Experiment gives LiAlSiO4 (eucryptite) a formation enthalpy of -507.1 kcal/mol (298 K). Within r2SCAN meta-GGA, LiAlSiO4 (I-4, #82) is found to have a formation energy of -2.99 eV per atom.
K2Li2TiS4 (Ccce, #68) was studied in HSEsol, where its formation energy equals -1.51 eV per atom.